First-principles data

compound; space group; theory; remark; result
Ti3AlC4; Pm-3m; r²SCAN; -; "average linear thermal expansion coefficient at 300 K 7.3 10⁻⁶/K; mean αL (300–1000 K) 9.0 10⁻⁶/K; mean linear CTE at 300 K (full QHA) 7.5 10⁻⁶/K; mode-averaged Grüneisen parameter ⟨γ⟩ at T = 300 K 1.76; thermal pressure coefficient at 300 K 5.2 MPa/K; relative volume increase due to zero-point motion 0.83 % of volume"
nevskite (bismuth monoselenide); -; HSE06 + spin-orbit coupling; -; "intrinsic conductivity normalised by the relaxation time τ at 300 K 8.9 ×10¹⁸ per Ω m s; intrinsic conductivity normalised by the relaxation time τ at 600 K 14 ×10¹⁸ per Ω m s; intrinsic conductivity normalised by the relaxation time τ at 900 K 18 ×10¹⁸ per Ω m s"
Bi2InS4F; C2/m; r2SCAN+rVV10; "has imaginary modes; without LO-TO splitting"; maximum zone-center phonon frequency (no LO-TO splitting) 329 1/cm
Nd2Co(SO4)2(TeO3)2; P-1, triclinic; r2SCAN+U; -; "average phonon frequency of the Nd atoms 138 1/cm; average phonon frequency of the Co atoms 213 1/cm; average phonon frequency of the Te atoms 184 1/cm; average phonon frequency of the S atoms 683 1/cm; average phonon frequency of the O atoms 470 1/cm"